DFT results

PBEsol+U predicts that the (112̄0) surface plane of CaO₄Pu (R3̄m, No. 166) (slab thickness = 7.7 Å) has an electron affinity χ of 4.8 eV.

MS-PBEl gives AsB₄In₄P₂Sb₅ (Fmm2, No. 42) (remark: doubtful: it includes the strain energy of another functional's geometry) a ΔHf of 0.2 eV atom⁻¹.

r2SCAN meta-GGA predicts that Zr5MnSb2 (I4/mcm) (remark: doubtful) has an atomic volume of 21 Å³/atom.

DFT (PBEsol) predicts that the (101̄0) surface plane of GeTe₂Y₃ (P3̄m1, No. 164) (slab thickness = 11.0 Å) has a work function φ of 3.4 eV.